PBE run on wurtzite aluminum arsenide(11-20), 10.0 Å thick finished: conduction band minimum below the vacuum level = 3.91 eV; vs expt.: AlAs (zincblende, F-43m): electron affinity = 3.5 eV (298 K)
PBE run on strontiofluorite (strontium fluoride), (311) slab, 10.4 Å thick finished: conduction band minimum below the vacuum level = 1.51 eV
r²SCAN run on Ga3AlN4 in Cm, (010) surface, 4.8 Å film finished: conduction band minimum below the vacuum level = 3.98 eV
HSE03 run on ordered PtS0.5Se1.5, freestanding sheet (remark: doubtful) finished: conduction band minimum below the vacuum level = 4.43 eV